- CoMg2O4 (No. 227): r²SCAN+U density-of-states mass of conduction electrons 8.1 m_0, conduction band effective density of states Nc at 300 K 5.7e+20 per cm³, energy separation to the next conduction band of the same spin 0.00 eV, valence-band hole effective mass 2.3 m_0, density-of-states mass md* for holes 3.6 m_0, effective density of states at the valence band edge at 300 K 1.7e+20 per cm³
- C26H10F8 (No. 2): r²SCAN+rVV10 density-of-states mass of conduction electrons 4.5 m_0, conduction band effective density of states Nc at 300 K 2.4e+20 per cm³, energy separation to the next conduction band 0.30 eV, valence-band hole effective mass 11 m_0, density-of-states mass md* for holes 10 m_0, effective density of states at the valence band edge at 300 K 8.3e+20 per cm³
- Sr6Si2NBr (No. 225): r²SCAN+rVV10 density-of-states mass of conduction electrons 0.36 m_0, conduction band effective density of states Nc at 300 K 5.5e+18 per cm³, energy separation to the next conduction band 0.00 eV, valence-band hole effective mass 0.12 m_0, density-of-states mass md* for holes 0.33 m_0, effective density of states at the valence band edge at 300 K 4.7e+18 per cm³
- C9H15NO8 (P21): r²SCAN+rVV10 density-of-states mass of conduction electrons 4.6 m_0, conduction band effective density of states Nc at 300 K 2.5e+20 per cm³, energy separation to the next conduction band 0.00 eV, valence-band hole effective mass 6.1 m_0, density-of-states mass md* for holes 10 m_0, effective density of states at the valence band edge at 300 K 8.5e+20 per cm³
- ZnRb2I4 (No. 11): r²SCAN+rVV10 density-of-states mass of conduction electrons 0.47 m_0, conduction band effective density of states Nc at 300 K 8e+18 per cm³, energy separation to the next conduction band 0.51 eV, valence-band hole effective mass 0.93 m_0, density-of-states mass md* for holes 2.3 m_0, effective density of states at the valence band edge at 300 K 8.9e+19 per cm³
- green phase CuEr2BaO5: r2SCAN density-of-states mass of conduction electrons 12 m_0, conduction band effective density of states Nc at 300 K 1e+21 per cm³, energy separation to the next conduction band of the same spin 0.00 eV, valence-band hole effective mass 16 m_0, density-of-states mass md* for holes 13 m_0, effective density of states at the valence band edge at 300 K 1.2e+21 per cm³
- FeAcBaO4 (No. 107): r²SCAN+U density-of-states mass of conduction electrons 11 m_0, conduction band effective density of states Nc at 300 K 9.2e+20 per cm³, energy separation to the next conduction band of the same spin 0.00 eV, valence-band hole effective mass 1.2 m_0, density-of-states mass md* for holes 4.4 m_0, effective density of states at the valence band edge at 300 K 2.3e+20 per cm³
- Na6O5AsBr (No. 216): r2SCAN density-of-states mass of conduction electrons 0.42 m_0, conduction band effective density of states Nc at 300 K 6.7e+18 per cm³, energy separation to the next conduction band 2.93 eV, splitting of the top two valence bands 0.00 eV
- RbSbS3 (No. 4): r²SCAN+rVV10 density-of-states mass of conduction electrons 0.85 m_0, conduction band effective density of states Nc at 300 K 2e+19 per cm³, energy separation to the next conduction band 0.61 eV, valence-band hole effective mass 1.7 m_0, density-of-states mass md* for holes 3.1 m_0, effective density of states at the valence band edge at 300 K 1.3e+20 per cm³
- KCdScBr6 (P-31c): r²SCAN+rVV10 density-of-states mass of conduction electrons 3.2 m_0, conduction band effective density of states Nc at 300 K 1.4e+20 per cm³, energy separation to the next conduction band 0.00 eV, valence-band hole effective mass 4.8 m_0, density-of-states mass md* for holes 11 m_0, effective density of states at the valence band edge at 300 K 8.9e+20 per cm³
- TaRbFr2Te4 (No. 121): r²SCAN+rVV10 density-of-states mass of conduction electrons 1.1 m_0, conduction band effective density of states Nc at 300 K 2.7e+19 per cm³, energy separation to the next conduction band 0.01 eV, valence-band hole effective mass 1.3 m_0, density-of-states mass md* for holes 2.0 m_0, effective density of states at the valence band edge at 300 K 7e+19 per cm³
- CH5FO4PSc (No. 19): r²SCAN+rVV10 density-of-states mass of conduction electrons 13 m_0, conduction band effective density of states Nc at 300 K 1.2e+21 per cm³, energy separation to the next conduction band 0.00 eV, valence-band hole effective mass 5.4 m_0, density-of-states mass md* for holes 5.6 m_0, effective density of states at the valence band edge at 300 K 3.3e+20 per cm³
- KTaAs2O8 (No. 12): r2SCAN density-of-states mass of conduction electrons 1.6 m_0, conduction band effective density of states Nc at 300 K 4.9e+19 per cm³, energy separation to the next conduction band 0.78 eV, valence-band hole effective mass 5.3 m_0, density-of-states mass md* for holes 6.2 m_0, effective density of states at the valence band edge at 300 K 3.9e+20 per cm³
- VZn2IO7 (No. 7): r2SCAN density-of-states mass of conduction electrons 2.5 m_0, conduction band effective density of states Nc at 300 K 9.8e+19 per cm³, energy separation to the next conduction band 0.11 eV, valence-band hole effective mass 3.5 m_0, density-of-states mass md* for holes 5.6 m_0, effective density of states at the valence band edge at 300 K 3.3e+20 per cm³
- PuAg2K2S4 (No. 12): r2SCAN density-of-states mass of conduction electrons 8.5 m_0, conduction band effective density of states Nc at 300 K 6.2e+20 per cm³, energy separation to the next conduction band of the same spin 0.10 eV, valence-band hole effective mass 1.9 m_0, density-of-states mass md* for holes 4.8 m_0, effective density of states at the valence band edge at 300 K 2.6e+20 per cm³
- SnK2F8 (No. 12): r2SCAN density-of-states mass of conduction electrons 40 m_0, conduction band effective density of states Nc at 300 K 6.3e+21 per cm³, energy separation to the next conduction band 2.67 eV, valence-band hole effective mass 13 m_0, density-of-states mass md* for holes 12 m_0, effective density of states at the valence band edge at 300 K 1e+21 per cm³